First-principles data

[HSE06 on r²SCAN geometries] amorphous InGaZnO4, O atom (bonded to 1 In, 1 Ga and 1 Zn; 2.33 Å from the defect) at interstitial H (charge +1; as a hydroxyl; nearest metals Ga at 2.4 Å, Zn at 2.4 Å, Zn at 2.5 Å, Zn at 2.8 Å and Ga at 2.9 Å) (remark: such values missed their lab check; a learned potential made the glass): C_Q(¹⁷O) = 5.15 MHz